Formula	Space group	Case	Theory	Remark	Result	expt.
PtSe	P42/m	neutral point defect V_Pt (site 1 of 3), Pt-rich limit, 32-atom supercell	SevenNet-l3i5 (machine-learned potential)	-	ΔEf 0.79 eV	-
Co2Ir2Ru	-	film with its surfaces parallel to the (0001) planes, slab thickness of about 10 Å, indexed in the ordered cell, Ir atoms nearest the surface replaced with Cu	LDA	-	D(E) averaged from about 0.2 eV below to about 0.2 eV above EF 1.110 states/eV per atom; spin polarisation of the electronic states near the Fermi level -34.67 %; highest spin moment of any atom 1.011 μ_B	-
Gd2Ge2O7	C2/m	(110) surface, 11.1 Å film	HSEsol	-	highest spin moment of any atom 6.924 μ_B	-
Pt5Sn	C2/m	-	r2SCAN+SOC	-	D(E) averaged from about 0.2 eV below to about 0.2 eV above EF 0.709 states/eV per atom	-
GaMgO4Sc	R3m	point defect Ag_Mg, substitution level 1/4	PBEsol	-	ΔE_sub 6.52 eV	-
HfO3Sr	Cmcm	-	DD-RSH-CAM	-	theoretical width of the largest electronic gap close to EF 6.841 eV; theoretical HOMO-LUMO gap 6.841 eV	HfO3Sr (cubic perovskite, Pm-3m): band gap 6.1 eV
Pd12Sn3W	P4/mmm	neutral point defect V_Pd (site 5 of 5), relative to the pure elements, supercell of 32 atoms	PBEsol	-	ΔEf 1.25 eV	-
La5Ga4Al	P4/mmm	-	r2SCAN	-	ΔEf -0.58 eV/atom	-
Co3Ni2Pd	P3m1	-	PBEsol	without LO-TO splitting	highest phonon wavenumber at q = 0 (without LO–TO splitting) 304 1/cm	-
VW2CN2	P-6m2	-	r2SCAN+SOC	-	ΔEf -0.65 eV/atom	-
Cd4S3SnTe2	R3m	-	PBEsol	-	elastic modulus C33 95.61 GPa; elastic modulus C44 30.48 GPa; Poisson's ratio (Voigt–Reuss–Hill average) 0.330; polycrystalline longitudinal sound velocity 3.916 km/s; S-wave velocity of the polycrystalline material 1.972 km/s; elastic Debye temperature θD 230.8 K	-
Co4FeMn3	Pmm2	-	rev-vdW-DF2	doubtful: it includes the strain energy of another functional's geometry	ΔEf -0.01 eV/atom	-
BaMgO5Y2	Immm	-	HSE06	-	ΔEf -3.31 eV/atom	-
Cu2AlFeS4	I-4	-	PET-OMat-S (machine-learned potential)	-	S-wave velocity of the polycrystalline material 2.686 km/s; elastic Debye temperature θD 338.9 K	-
O6Ta2Zn	C2/m	-	EV93	doubtful	effective mass of electrons 0.98 m_e	-
ordered AlP0.625As0.375	Cm	point defect Si_As (site 2 of 2), 8.33% Si doping	HSE06	doubtful: the cell isn't fully relaxed	theoretical width of the largest electronic gap close to EF 2.044 eV; theoretical HOMO-LUMO gap 0.000 eV	-
BiOPSr4	I4mm	point defect Sb_Bi, substitution level 1/5	PET-OMat-S (machine-learned potential)	-	ΔE_sub -0.39 eV	-
Au2Bi3	P63/mmc	-	HSE06	-	theoretical band-gap energy 0.00 eV	-
FeIr6Mo	P4/mmm	neutral point defect Fe_Ir (next to 2 Fe, 8 Ir and 2 Mo), 32-site supercell	r2SCAN	not the ground state	D(E) averaged from about 0.4 eV below to about 0.4 eV above EF 0.697 states/eV per atom; spin polarisation of the electronic states near the Fermi level 11.18 %; cell spin magnetic moment 18.55 μ_B; highest spin moment of any atom 3.378 μ_B	-
K3Rb5Se8Th2	P1	-	PBEsol	-	enthalpy of mixing ΔH_mix from the C2/m end members K4ThSe4 and Rb4ThSe4 2.023 meV per atom	-
Ba3Ge3Pb2SnSr3	C2	-	HSE06	doubtful: it includes the strain energy of another functional's geometry	ΔEf -0.65 eV/atom	-
CLa3Sb	P63/mmc	-	HSE06	-	D(E) averaged from about 0.2 eV below to about 0.2 eV above EF 0.800 states/eV per atom	-
Sc4GeTe3	Cmmm	Sb substituting for Ge, 1 in 4	HSE06	-	D(E) averaged from about 0.4 eV below to about 0.4 eV above EF 0.400 states/eV per atom	-
Ba2BiMg4Sn3	P-4m2	neutral point defect Bi_Ba, relative to the pure elements, supercell of 30 atoms	BEEF-vdW	doubtful: it includes the strain energy of another functional's geometry	ΔEf 2.83 eV	-
(0001)-oriented CdO surface	P63/m	7.4-Å-thick slab	r2SCAN+D3(BJ)	-	theoretical lowest direct bandgap 1.446 eV	bulk CdO (Fm-3m): smallest direct gap 2.3 eV (approximate)
montroydite (HgO)	Pnma	point defect S_O, substitution level 1/16	HSE06+D3(BJ)	-	theoretical width of the largest electronic gap close to EF 2.199 eV; theoretical HOMO-LUMO gap 2.199 eV	undoped HgO (montroydite, Pnma): band gap 1.9 eV
C2Zr3	Immm	-	HSE12s	-	theoretical band-gap energy 0.00 eV	-
(010)-oriented I2Sr surface	Pbca	15.2-Å-thick slab	PET-OMat-S+D3(BJ) (machine-learned potential)	-	specific surface energy 0.29 J/m²	-
Hf2TiIrO8	Cmm2	-	PBEsol	doubtful	ΔEf -2.66 eV/atom	-
Hf4Zr2CN5	C2/m	neutral Hf vacancy, 36-atom cell	r2SCAN+SOC	-	D(E) averaged from about 0.4 eV below to about 0.4 eV above EF 0.212 states/eV per atom	-
(010)-oriented AsNSr2Zn surface	P21/m	4.0-Å-thick slab	PBEsol	-	specific surface energy 0.87 J/m²	-
Au2F8Sn	P-1	-	r2SCAN+D3(BJ)-ATM	doubtful	harmonic average of the effective mass of holes over crystal directions 5.891 m_e	-